Calculated properties

La3CuO2S3 (space group Pnma), on the r2SCAN structure by G₀W₀@PBE => theoretical lowest direct bandgap 2.05 eV
Cu2MgGeTe4 (space group I-42m) by GW (G₀W₀@r2SCAN) => theoretical lowest direct bandgap 0.97 eV, theoretical fundamental gap including spin–orbit effects 0.78 eV, theoretical direct band gap with SOC 0.80 eV
Rb2Cu2TiS4 (space group P42/mcm), on the r2SCAN structure by G₀W₀@HSE06 => theoretical lowest direct bandgap 3.47 eV
KCu4AsS4 (space group P2_1), r²SCAN-relaxed geometry by G₀W₀@r2SCAN, plus r2SCAN's shift by spin-orbit coupling => theoretical lowest direct bandgap 2.22 eV